Calculated properties

Crystal  Symmetry  Method  Result
Ti3Ru2Ag  P4/mmm, tetragonal  r²SCAN  field gradient Vzz (Ru) 0.74 ×10²¹ V/m²; field gradient's asymmetry (Ru) 0.00; quadrupole coupling size (Ru) 8.28 MHz; highest NQR line (Ru) 2.48 MHz; field gradient Vzz (Ag) 0.61 ×10²¹ V/m²; field gradient's asymmetry (Ag) 0.00
Rb2SnGe3O9  P63/m, hexagonal  r²SCAN  field gradient Vzz (Ge) 8.63 ×10²¹ V/m²; field gradient's asymmetry (Ge) 0.87; quadrupole coupling size (Ge) 40.9 MHz; highest NQR line (Ge) 6.38 MHz
Pd5Pt4Si4  I4/m, tetragonal  r²SCAN  field gradient Vzz (Si) 2.98 ×10²¹ V/m²; field gradient's asymmetry (Si) 0.30
Sc2Ir5Sb  Pbam  r²SCAN  field gradient Vzz (Sc) -1.53 ×10²¹ V/m²; field gradient's asymmetry (Sc) 0.23; quadrupole coupling size (Sc) 8.12 MHz; highest NQR line (Sc) 1.73 MHz; field gradient Vzz (Sb) -9.11 ×10²¹ V/m²; field gradient's asymmetry (Sb) 0.60